Relaxed structures from a DFT study of AlH(CH3) adsorbed on Al-terminated γ-TiAl(110) precovered with 4.4 N(CH3)2 per nm²

They can include metastable forms and reference structures, such as a clean host or a free molecule. Learned potentials proposed many of the starting structures, and made any amorphous part.

A slab (Al49C13H40N6Ti36), relaxed in rev-vdW-DF2 with the first 48 atoms held:
144
Lattice="12.1905 0 0 -4.0635 11.2331 0 0 0 25" pbc="T T F"
Al 0 1.404 6
Al 4.064 1.404 6
Al 8.127 1.404 6
Al 0 4.212 6
Al 4.064 4.212 6
Al 8.127 4.212 6
Al 0 7.021 6
Al 4.064 7.021 6
Al 8.127 7.021 6
Al 0 9.829 6
Al 4.064 9.829 6
Al 8.127 9.829 6
Ti 2.032 0 7.404
Ti 6.095 0 7.404
Ti 10.159 0 7.404
Ti 2.032 2.808 7.404
Ti 6.095 2.808 7.404
Ti 10.159 2.808 7.404
Ti -2.032 5.617 7.404
Ti 2.032 5.617 7.404
Ti 6.095 5.617 7.404
Ti -2.032 8.425 7.404
Ti 2.032 8.425 7.404
Ti 6.095 8.425 7.404
Al 0 1.404 8.808
Al 4.064 1.404 8.808
Al 8.127 1.404 8.808
Al 0 4.212 8.808
Al 4.064 4.212 8.808
Al 8.127 4.212 8.808
Al 0 7.021 8.808
Al 4.064 7.021 8.808
Al 8.127 7.021 8.808
Al 0 9.829 8.808
Al 4.064 9.829 8.808
Al 8.127 9.829 8.808
Ti 2.032 0 10.212
Ti 6.095 0 10.212
Ti 10.159 0 10.212
Ti 2.032 2.808 10.212
Ti 6.095 2.808 10.212
Ti 10.159 2.808 10.212
Ti -2.032 5.617 10.212
Ti 2.032 5.617 10.212
Ti 6.095 5.617 10.212
Ti -2.032 8.425 10.212
Ti 2.032 8.425 10.212
Ti 6.095 8.425 10.212
Al -0.028 1.356 11.631
Al 8.127 1.417 11.601
Al 4.09 1.451 11.643
Al -0.021 4.177 11.604
Al 8.155 4.247 11.607
Al -0.012 7.027 11.586
Al 4.074 6.993 11.626
Al 4.061 9.791 11.581
Al 0.005 9.86 11.608
Al 4.066 4.208 11.678
Al 8.137 7.027 11.668
Al 8.1 9.841 11.661
Ti 1.986 8.421 12.873
Ti 6.122 0.035 13.01
Ti 2.171 0.052 13.001
Ti 1.889 2.773 13.011
Ti 6.23 2.856 12.988
Ti -1.909 5.607 13.033
Ti 1.906 5.574 13.025
Ti -2.06 8.451 12.985
Ti 5.932 11.208 12.97
Ti 10.169 2.768 13.058
Ti 6.125 5.652 13.136
Ti 6.149 8.386 13.284
Al 3.948 9.771 14.243
Al 8.238 4.22 14.268
Al 3.82 6.978 14.263
Al -0.087 1.337 14.419
Al 3.968 4.253 14.438
Al 8.246 9.828 14.431
Al 0.056 9.877 14.433
Al 4.157 1.445 14.464
Al 0.038 7.088 14.45
Al 8.493 6.938 14.604
Al 8.099 1.383 14.693
Al 0.004 4.2 14.707
H 6.558 8.768 15.065
Al 6.025 7.093 15.729
N 4.125 2.883 15.899
N 0.145 8.501 15.925
N 8.048 11.154 15.921
H 6.228 3.065 16.076
H 5.944 10.935 16.059
H 2.249 8.52 16.197
H -1.942 8.575 16.191
H 1.996 0.136 16.3
H 2.04 2.776 16.314
N 7.83 6.872 16.525
N 8.032 1.243 16.551
N 0.058 4.337 16.558
H 7.617 4.769 16.628
H 1.44 5.917 16.613
H 3.26 10.501 16.57
C 5.344 3.009 16.719
C 6.806 11.084 16.716
C 2.997 2.81 16.848
C -1.034 8.518 16.805
C 1.333 8.629 16.792
C 1.048 0.11 16.856
H 10.997 2.701 16.891
H 8.873 3.117 16.951
H 8.19 8.904 16.971
C 8.005 5.599 17.234
H 3.816 6.837 17.18
C 7.564 0.087 17.265
H 10.718 0.781 17.282
H 5.287 3.919 17.346
C 0.799 5.33 17.29
H 1.337 9.62 17.277
H 0.928 1.054 17.409
H 5.448 2.135 17.386
C 4.847 7.185 17.352
H -1.075 7.606 17.426
H 6.848 10.259 17.447
H 3.1 1.919 17.492
C 8.422 2.27 17.481
C -0.639 3.46 17.458
H 3.006 3.697 17.503
H 9.071 5.408 17.454
C 8.103 7.946 17.492
H -1.002 9.391 17.482
H 1.331 7.867 17.586
H -2.977 10.53 17.601
H 4.775 8.223 17.723
H 0.13 6.024 17.845
H 6.639 0.293 17.852
H 9.044 7.759 18.034
H 4.256 10.944 17.991
H 7.566 2.647 18.085
H -1.368 4.003 18.099
H 1.457 4.873 18.059
H 9.168 1.899 18.218
H 0.057 2.942 18.158
H 7.445 5.598 18.189
H 5.253 6.567 18.174
H 7.295 8.018 18.242

A slab (Al49C13H40N6Ti36), relaxed in rev-vdW-DF2 with the first 48 atoms held:
144
Lattice="12.1905 0 0 -4.0635 11.2331 0 0 0 25" pbc="T T F"
Al 0 1.404 6
Al 4.064 1.404 6
Al 8.127 1.404 6
Al 0 4.212 6
Al 4.064 4.212 6
Al 8.127 4.212 6
Al 0 7.021 6
Al 4.064 7.021 6
Al 8.127 7.021 6
Al 0 9.829 6
Al 4.064 9.829 6
Al 8.127 9.829 6
Ti 2.032 0 7.404
Ti 6.095 0 7.404
Ti 10.159 0 7.404
Ti 2.032 2.808 7.404
Ti 6.095 2.808 7.404
Ti 10.159 2.808 7.404
Ti -2.032 5.617 7.404
Ti 2.032 5.617 7.404
Ti 6.095 5.617 7.404
Ti -2.032 8.425 7.404
Ti 2.032 8.425 7.404
Ti 6.095 8.425 7.404
Al 0 1.404 8.808
Al 4.064 1.404 8.808
Al 8.127 1.404 8.808
Al 0 4.212 8.808
Al 4.064 4.212 8.808
Al 8.127 4.212 8.808
Al 0 7.021 8.808
Al 4.064 7.021 8.808
Al 8.127 7.021 8.808
Al 0 9.829 8.808
Al 4.064 9.829 8.808
Al 8.127 9.829 8.808
Ti 2.032 0 10.212
Ti 6.095 0 10.212
Ti 10.159 0 10.212
Ti 2.032 2.808 10.212
Ti 6.095 2.808 10.212
Ti 10.159 2.808 10.212
Ti -2.032 5.617 10.212
Ti 2.032 5.617 10.212
Ti 6.095 5.617 10.212
Ti -2.032 8.425 10.212
Ti 2.032 8.425 10.212
Ti 6.095 8.425 10.212
Al 0.013 1.436 11.591
Al 4.032 1.374 11.632
Al 8.145 1.443 11.646
Al 4.061 4.195 11.597
Al 8.093 4.162 11.643
Al 0.037 4.261 11.634
Al 4.091 7.032 11.605
Al 8.097 6.988 11.629
Al 4.084 9.847 11.615
Al 8.104 9.816 11.587
Al 0.001 7.002 11.661
Al -0.007 9.838 11.657
Ti 1.891 0.031 12.968
Ti 10.187 0.032 13.009
Ti 6.187 0.051 12.986
Ti 10.346 2.833 13.003
Ti 2.206 5.599 12.998
Ti 10.017 5.568 12.986
Ti -2.092 8.408 13.006
Ti 2.065 8.422 13.026
Ti 6.123 8.405 13.022
Ti 2.045 2.823 13.106
Ti 5.879 2.798 13.061
Ti 6.062 5.561 13.076
Al 4.09 7.062 14.318
Al 4.075 9.849 14.307
Al 8.225 1.387 14.423
Al 8.081 4.174 14.427
Al 0.081 4.286 14.442
Al -0.05 7.071 14.371
Al -0.047 9.774 14.383
Al 8.179 9.841 14.357
Al 3.967 1.302 14.506
Al 8.241 6.999 14.558
Al 0.045 1.428 14.71
Al 4.006 4.213 14.857
Al 6.328 8.61 15.816
N 8.128 2.772 15.874
N -0.01 5.734 15.856
N -0.011 11.041 15.932
H 7.633 9.799 15.967
H 6.037 2.526 16.091
H 2.081 5.878 16.104
H 2.104 11.066 16.144
H 10.084 5.651 16.174
H 10.223 2.897 16.253
H -2.112 11.014 16.302
H 6.422 5.624 16.515
N 7.711 7.308 16.474
N 0.028 1.484 16.569
H 1.467 3.026 16.628
C 6.929 2.637 16.719
N 4.029 4.269 16.733
C -1.179 5.786 16.749
C 1.173 5.949 16.709
C 9.276 2.822 16.8
C -1.166 10.861 16.839
C 1.209 10.877 16.751
H -2.845 8.612 16.874
H 10.7 0.09 17.008
H 3.856 2.185 17.015
H 4.187 6.364 16.975
H 1.276 9.845 17.147
C 7.163 6.129 17.152
H 1.137 6.952 17.178
C 0.812 2.447 17.299
H -1.206 6.764 17.257
H -1.15 9.845 17.275
H 4.814 10.119 17.333
H 7.029 1.752 17.372
H 9.291 1.908 17.412
H 6.802 3.521 17.363
H 7.969 5.41 17.389
C 8.623 7.989 17.416
H 4.264 8.445 17.448
C 5.165 9.075 17.382
C 11.512 0.637 17.5
H 9.175 3.679 17.489
H -1.11 5.001 17.522
H 1.209 5.194 17.51
H 5.256 0.338 17.609
C 3.982 3.11 17.596
C 4.071 5.445 17.571
H 2.949 0.347 17.675
H 0.167 3.159 17.864
H 9.175 7.248 18.016
H 8.121 11.125 17.98
H 1.452 1.953 18.056
H 6.685 6.416 18.105
H 8.064 8.632 18.12
H 4.9 3.01 18.212
H 3.155 5.552 18.188
H 11.074 1.234 18.326
H 3.14 3.173 18.313
H 4.91 5.402 18.291
H 5.719 8.964 18.332

A slab (Al49C13H40N6Ti36), relaxed in rev-vdW-DF2 with the first 48 atoms held:
144
Lattice="12.1905 0 0 -4.0635 11.2331 0 0 0 25" pbc="T T F"
Al 0 1.404 6
Al 4.064 1.404 6
Al 8.127 1.404 6
Al 0 4.212 6
Al 4.064 4.212 6
Al 8.127 4.212 6
Al 0 7.021 6
Al 4.064 7.021 6
Al 8.127 7.021 6
Al 0 9.829 6
Al 4.064 9.829 6
Al 8.127 9.829 6
Ti 2.032 0 7.404
Ti 6.095 0 7.404
Ti 10.159 0 7.404
Ti 2.032 2.808 7.404
Ti 6.095 2.808 7.404
Ti 10.159 2.808 7.404
Ti -2.032 5.617 7.404
Ti 2.032 5.617 7.404
Ti 6.095 5.617 7.404
Ti -2.032 8.425 7.404
Ti 2.032 8.425 7.404
Ti 6.095 8.425 7.404
Al 0 1.404 8.808
Al 4.064 1.404 8.808
Al 8.127 1.404 8.808
Al 0 4.212 8.808
Al 4.064 4.212 8.808
Al 8.127 4.212 8.808
Al 0 7.021 8.808
Al 4.064 7.021 8.808
Al 8.127 7.021 8.808
Al 0 9.829 8.808
Al 4.064 9.829 8.808
Al 8.127 9.829 8.808
Ti 2.032 0 10.212
Ti 6.095 0 10.212
Ti 10.159 0 10.212
Ti 2.032 2.808 10.212
Ti 6.095 2.808 10.212
Ti 10.159 2.808 10.212
Ti -2.032 5.617 10.212
Ti 2.032 5.617 10.212
Ti 6.095 5.617 10.212
Ti -2.032 8.425 10.212
Ti 2.032 8.425 10.212
Ti 6.095 8.425 10.212
Al -0.018 1.347 11.635
Al 8.116 1.391 11.602
Al 4.099 1.473 11.618
Al -0.018 4.164 11.601
Al 8.145 4.234 11.596
Al -0.019 7.018 11.57
Al 4.036 9.774 11.612
Al 0.006 9.865 11.587
Al 4.074 4.226 11.675
Al 4.065 7.016 11.662
Al 8.152 7.045 11.662
Al 8.128 9.85 11.668
Ti 6.079 0.024 13.039
Ti 2.25 0.078 13.018
Ti 10.154 2.724 13.042
Ti 1.897 2.779 13.005
Ti 6.237 2.841 12.977
Ti -1.957 5.562 12.958
Ti 1.907 5.599 13.021
Ti 1.852 8.436 13.008
Ti -1.982 8.479 13.022
Ti 5.921 11.188 12.986
Ti 6.167 5.692 13.141
Ti 6.222 8.427 13.272
Al 8.241 4.187 14.264
Al -0.071 7.018 14.284
Al 3.855 7.016 14.297
Al 3.916 9.742 14.27
Al -0.082 1.359 14.408
Al 3.996 4.306 14.408
Al 8.35 9.848 14.43
Al 4.156 1.518 14.464
Al 8.506 6.921 14.536
Al 8.03 1.333 14.723
Al -0.028 4.205 14.677
Al 0.009 9.867 14.737
H 6.63 8.926 15.03
Al 6.113 7.313 15.775
N 4.133 2.974 15.895
N 8.126 11.2 15.889
H 6.239 3.102 16.097
H 6.024 11.001 16.085
H 2.064 0.309 16.199
H 2.037 2.945 16.276
N -0.059 4.336 16.529
N 7.947 6.929 16.458
N 7.994 1.138 16.575
N 0.063 9.8 16.591
H 3.119 10.412 16.639
H 10.879 2.672 16.736
C 5.341 3.156 16.723
H 7.462 4.874 16.652
H 1.241 5.985 16.745
H -0.363 7.747 16.729
H 8.71 8.882 16.745
C 6.916 11.046 16.72
C 1.151 0.175 16.791
C 2.984 3.039 16.82
H 4.57 0.596 16.905
H 8.68 3.075 16.994
H 5.305 4.137 17.233
C 8.01 5.658 17.194
H 2.992 4.01 17.343
H 9.058 5.332 17.324
H 3.961 7.665 17.27
C 8.581 7.948 17.304
H 6.974 10.13 17.332
C 3.63 11.148 17.285
H 10.876 0.665 17.409
H 0.982 1.067 17.414
C -0.772 3.401 17.357
C 0.612 5.314 17.351
C 5.024 7.434 17.444
C -0.027 8.586 17.359
C 8.363 2.164 17.518
H 5.405 2.374 17.498
H -2.766 10.549 17.467
C 0.254 10.922 17.474
H 3.056 2.246 17.584
H -2.605 7.614 17.614
H 4.535 10.665 17.712
H 0.947 8.298 17.813
H -0.112 5.927 17.928
H -0.09 2.849 18.045
H 10.674 3.906 18.01
H 5.06 6.484 18.005
H 7.021 0.113 18.143
H 1.265 4.829 18.108
H 5.42 8.221 18.111
H -0.649 11.133 18.088
H 9.2 1.848 18.176
H 7.523 2.426 18.199
H 7.549 5.76 18.194
H 7.987 8.147 18.215
H -0.754 8.681 18.195
H 1.077 10.742 18.19

A slab (Al48C12H36N6Ti36), relaxed in rev-vdW-DF2 with the first 48 atoms held:
138
Lattice="12.1905 0 0 -4.0635 11.2331 0 0 0 25" pbc="T T F"
Al 0 1.404 6
Al 4.064 1.404 6
Al 8.127 1.404 6
Al 0 4.212 6
Al 4.064 4.212 6
Al 8.127 4.212 6
Al 0 7.021 6
Al 4.064 7.021 6
Al 8.127 7.021 6
Al 0 9.829 6
Al 4.064 9.829 6
Al 8.127 9.829 6
Ti 2.032 0 7.404
Ti 6.095 0 7.404
Ti 10.159 0 7.404
Ti 2.032 2.808 7.404
Ti 6.095 2.808 7.404
Ti 10.159 2.808 7.404
Ti -2.032 5.617 7.404
Ti 2.032 5.617 7.404
Ti 6.095 5.617 7.404
Ti -2.032 8.425 7.404
Ti 2.032 8.425 7.404
Ti 6.095 8.425 7.404
Al 0 1.404 8.808
Al 4.064 1.404 8.808
Al 8.127 1.404 8.808
Al 0 4.212 8.808
Al 4.064 4.212 8.808
Al 8.127 4.212 8.808
Al 0 7.021 8.808
Al 4.064 7.021 8.808
Al 8.127 7.021 8.808
Al 0 9.829 8.808
Al 4.064 9.829 8.808
Al 8.127 9.829 8.808
Ti 2.032 0 10.212
Ti 6.095 0 10.212
Ti 10.159 0 10.212
Ti 2.032 2.808 10.212
Ti 6.095 2.808 10.212
Ti 10.159 2.808 10.212
Ti -2.032 5.617 10.212
Ti 2.032 5.617 10.212
Ti 6.095 5.617 10.212
Ti -2.032 8.425 10.212
Ti 2.032 8.425 10.212
Ti 6.095 8.425 10.212
Al -0.026 1.378 11.632
Al 8.129 1.418 11.588
Al -0.024 4.218 11.638
Al 8.161 4.231 11.601
Al -0.008 7.039 11.633
Al 4.075 6.981 11.621
Al 8.121 7.018 11.637
Al 0.013 9.83 11.642
Al 4.061 9.811 11.572
Al 8.112 9.864 11.629
Al 4.084 1.429 11.652
Al 4.053 4.188 11.664
Ti 2.098 8.408 12.928
Ti 2.14 0.029 13.004
Ti 6.133 0.01 13.032
Ti 10.009 0.016 12.961
Ti 1.886 2.791 13.015
Ti 6.234 2.816 12.979
Ti 6.106 5.58 13.035
Ti -2.131 8.443 12.992
Ti 6.11 8.428 13.023
Ti 10.164 2.801 13.07
Ti 1.974 5.603 13.063
Ti -2.007 5.653 13.069
Al 8.198 4.221 14.297
Al 4.082 6.992 14.335
Al 4.053 9.78 14.27
Al 3.981 4.238 14.445
Al 8.118 9.839 14.399
Al 0.032 9.861 14.435
Al -0.1 1.357 14.454
Al 4.16 1.417 14.471
Al 0.008 7.086 14.451
Al 8.112 1.393 14.707
Al 0.01 4.229 14.694
Al 8.159 7.027 14.651
N 4.118 2.863 15.892
N 0.112 8.488 15.92
N 8.031 11.164 15.907
H 6.215 3.109 16.093
H 2.229 8.492 16.132
H 5.929 10.972 16.129
H 1.997 0.017 16.261
H 2.03 2.701 16.278
H -1.986 8.483 16.294
N 0.019 4.303 16.546
N 7.925 6.872 16.487
H 6.099 7.919 16.547
N 8.038 1.291 16.562
H 3.363 10.513 16.63
C 5.328 3.016 16.726
H 1.39 5.888 16.679
H 10.952 2.649 16.799
C 2.978 2.766 16.825
H 9.665 5.715 16.793
C -1.038 8.511 16.849
C 1.33 8.617 16.751
C 6.827 11.003 16.752
C -3.006 11.194 16.828
H 8.702 3.253 16.92
C 6.74 7.303 17.195
H 1.357 9.613 17.224
C 7.615 0.132 17.303
C 0.741 5.276 17.325
H 6.899 10.069 17.333
H 5.449 2.14 17.386
C -0.669 3.372 17.401
H 5.241 3.92 17.358
C 8.795 6.102 17.351
H 10.799 0.608 17.463
H 0.986 0.832 17.5
H 3.095 1.88 17.474
C 8.361 2.364 17.47
H 2.953 3.657 17.475
H 6.131 6.44 17.546
H -0.999 7.644 17.527
H -1.002 9.423 17.468
H -3.003 10.286 17.453
H 1.339 7.862 17.553
H 8.263 5.24 17.805
H 6.672 0.311 17.868
H 0.058 5.945 17.891
H 7.493 2.661 18.098
H 0.037 2.81 18.055
H -1.384 3.881 18.081
H 1.388 4.794 18.088
H 6.998 7.897 18.098
H 4.312 11.049 18.05
H 9.165 2.076 18.178
H 9.172 6.714 18.198
